Simulation summary

OH-terminated bixbyite In2O3(111) with a bridging OH density of 3.4 nm⁻², surface In atom (bonded to 5 O; 1.4 Å below the adsorbate-free surface's top heavy atom) beside reacted HCl (split into Cl (on In) and H (on O)), coverage 0.56 per nm²
functional: r²SCAN ΔSCF on r²SCAN+rVV10 geometries
remark: its lab check passed, but had no case like this; its calibration, in a metal, may not carry over; other products may be lower
EB(In 3d5/2) (adsorbate-free surface E_vac = 0, calibrated to one experimental line): 448.60 eV

bare amorphous InGaZnO4, surface In atom (bonded to 3 O, and to N of the adsorbate; 1.0 Å below the adsorbate-free surface's top heavy atom) beside the adsorbed product of the step Hf(NMe2)3* → Hf(NMe2)2* + NMe2* (earlier: Hf(NMe2)4 dissociates at its bond to NMe2), coverage 0.86 per nm²
functional: r²SCAN ΔSCF on r²SCAN+rVV10 geometries
remark: its lab check passed, but had no case like this; one small patch, and a learned potential made the glass; its calibration, in a metal, may not carry over; the product may have lower forms
EB(In 3d5/2) (adsorbate-free surface E_vac = 0, calibrated to one experimental line): 450.30 eV

Ru(0001) with one hcp-bound O atom per four top-layer Ru atoms (2×2 periodicity), In atom (in C2H6In; bonded to 2 C, and to O of the surface) of the adsorbed product of the step InMe3 → InMe2* + Me*, coverage 0.99 per nm²
functional: r²SCAN ΔSCF on r²SCAN+rVV10 geometries
remark: its lab check passed, but had no case like this; its calibration, in a metal, may not carry over; the product may have lower forms
EB(In 3d5/2) (EF = 0, calibrated to one experimental line): 445.44 eV

hydroxylated (-111) facet of m-ZrO2 bearing 2.3 terminal and 2.3 bridging OH groups plus 2.3 adsorbed H2O per nm², In atom (in C2H6In; bonded to 2 C, and to 2 O of the surface) of the adsorbed product of the step O-H* + InMe3 → O-InMe2* + CH4, coverage 0.75 per nm²
functional: PBEsol ΔSCF on r²SCAN+rVV10 geometries
remark: its lab check passed, but had no case like this; its calibration, in a metal, may not carry over; the product may have lower forms
EB(In 3d5/2) (adsorbate-free surface E_vac = 0, calibrated to one experimental line): 449.37 eV

clean InP(110) surface, surface In atom (bonded to 3 P, and to O of the adsorbate; 0.3 Å below the adsorbate-free surface's top heavy atom) beside reacted RuO4 (split into O3Ru (on In and P) and O (on In and P)), coverage 0.68 per nm²
functional: PBEsol ΔSCF on r²SCAN+rVV10 geometries
remark: its lab check passed, but had no case like this; its calibration, in a metal, may not carry over; other products may be lower
EB(In 3d5/2) (adsorbate-free surface E_vac = 0, calibrated to one experimental line): 449.02 eV

α-cristobalite SiO2(101) with 4.9 single silanols per nm², In atom (in C4H10InO3; bonded to O and C, and to 2 O of the surface) of the adsorbed product of the step O-InEt2* + O3 → O-InEt(OOOEt)* (earlier: InEt3 binds at O-H and loses Et as C2H6), coverage 0.61 per nm²
functional: PBEsol ΔSCF on r²SCAN+rVV10 geometries
remark: its lab check passed, but had no case like this; its calibration, in a metal, may not carry over; the product may have lower forms
EB(In 3d5/2) (adsorbate-free surface E_vac = 0, calibrated to one experimental line): 450.80 eV

hydroxylated w-ZnO(0001) with a bridging OH coverage of 5.6 nm⁻², In atom (in CH3In; bonded to C, and to 3 O of the surface) of the adsorbed product of the step O-H* + O-InMe2* → (O)2InMe* + CH4 (earlier: InMe3 binds at O-H and loses Me as CH4), coverage 0.92 per nm²
functional: HSE06 ΔSCF on r²SCAN+rVV10 geometries
remark: its lab check passed, but had no case like this; the slab has an unscreened polarization field; the slab's own field lowers the top's lines by roughly 0.2 eV against the substrate's; its calibration, in a metal, may not carry over; the product may have lower forms
EB(In 3d5/2) (adsorbate-free surface E_vac = 0, calibrated to one experimental line): 447.68 eV